Computed values

At the HISS level, P at the Si position paired with an O interstitial in β-silicon nitride (net magnetization 1 μB (q = 0), 0 μB (q = -1)) (remark: it has rearranged away from the named sites; such values missed their lab check) shows a Franck–Condon shift d_FC in charge state 0, from the geometry of charge state -1 of 0.99 eV, a Huang–Rhys factor in charge state 0, starting from the geometry of charge state -1 of 13, an effective vibrational quantum ħΩ at charge 0 along the generalized coordinate Q between charge states 0 and -1 of 72 meV, a Franck–Condon shift d_FC in charge state -1, from the geometry of charge state 0 of 1.04 eV, a Huang–Rhys factor in charge state -1, starting from the geometry of charge state 0 of 12 and an effective vibrational quantum ħΩ at charge -1 along the generalized coordinate Q between charge states 0 and -1 of 79 meV. According to HSE06, N at the O position paired with N at the O position in monoclinic hafnia (at O sites with 3 Hf neighbors (average 2.08 Å) and 3 Hf neighbors (average 2.08 Å), spin moment 0 μB in the 0 charge state and 1 μB in the -1 charge state, with the -1 charge state in a metastable structure) (remark: it has rearranged away from the named sites; one charge is never the lowest (negative U); such values missed their lab check) has a Franck–Condon shift d_FC in charge state 0, from the geometry of charge state -1 of 1.28 eV, a Huang–Rhys factor in charge state 0, starting from the geometry of charge state -1 of 44, an effective vibrational quantum ħΩ at charge 0 along the generalized coordinate Q between charge states 0 and -1 of 24 meV, a Franck–Condon shift d_FC in charge state -1, from the geometry of charge state 0 of 1.05 eV, a Huang–Rhys factor in charge state -1, starting from the geometry of charge state 0 of 36 and an effective vibrational quantum ħΩ at charge -1 along the generalized coordinate Q between charge states 0 and -1 of 24 meV. At the HSE06 level, La at the Hf position in zircon-type hafnium silicate (net magnetization 1 μB (q = 0), 0 μB (q = -1)) (remark: from an extrapolated curve; such values missed their lab check) shows a Franck–Condon shift d_FC in charge state -1, from the geometry of charge state 0 of 1.45 eV and a Huang–Rhys factor in charge state -1, starting from the geometry of charge state 0 of 41. At the HISS level, Hf at the In position paired with W at the In position in IGZO (space group No. 10) (ordered cation sublattice, on the In site of 6 O neighbours (2.19 Å mean bond length) and the In site of 6 O neighbours (2.19 Å mean bond length), net spin 1 μB at +3, 2 μB at +2, in a metastable state at +2) (remark: the pair isn't bound at some charges; such values missed their lab check) shows a Franck–Condon shift d_FC in charge state +3, from the geometry of charge state +2 of 1.10 eV, a Huang–Rhys factor in charge state +3, starting from the geometry of charge state +2 of 24, an effective vibrational quantum ħΩ at charge +3 along the generalized coordinate Q between charge states +3 and +2 of 42 meV, a Franck–Condon shift d_FC in charge state +2, from the geometry of charge state +3 of 1.13 eV, a Huang–Rhys factor in charge state +2, starting from the geometry of charge state +3 of 25 and an effective vibrational quantum ħΩ at charge +2 along the generalized coordinate Q between charge states +3 and +2 of 41 meV.